{"formula": "bare CoSi2(111), ending in a Si-Co-Si trilayer", "case": "B atom (bonded to 3 Cl, and to Co of the surface) of intact adsorbed BCl3, coverage 0.91 per nm²", "xc": "r2SCAN on r2SCAN+rVV10 geometries", "remark": "at best metastable, as a reacted form is lower", "net Bader charge of the boron atom in the ground state [e]": 1.18, "Bader charge of B with the core hole (hole charge included) [e]": 0.11, "core-hole-induced increase in the adsorbate's Bader electron count (overestimates CT)": 0.94}
{"formula": "diamond-cubic germanium", "sg": "Fd-3m", "case": "O–B complex (O(i)–B(Ge)), at the measured lattice, charge -1, atom: B with 1 O at 1.37 Å and 3 Ge at 2.15 to 2.17 Å, part of the defect", "xc": "r2SCAN", "net Bader charge on B in the ground state [e]": 0.74}
{"formula": "boron nitride", "sg": "F-43m", "case": "native N interstitial (N(i)), charge -1, atom: B with 4 N at 1.39 to 1.63 Å, 1.4 Å from the defect", "xc": "r2SCAN", "net Bader charge on B in the ground state [e]": 2.21, "Bader charge difference Δq of B (defective minus pristine crystal) [e]": 0.02}
{"formula": "bare W(110)", "case": "B atom (in BH3; bonded to 3 H, and to 3 W of the surface) of reacted B2H6 (split into BH3 (on W), BH2 (on W) and H (on W)), coverage 0.88 per nm²", "xc": "r2SCAN on r2SCAN+rVV10 geometries", "remark": "other products may be lower", "net Bader charge of the boron atom in the ground state [e]": 0.79, "Bader charge of B with the core hole (hole charge included) [e]": -0.63, "core-hole-induced increase in the adsorbate's Bader electron count (overestimates CT)": 0.99}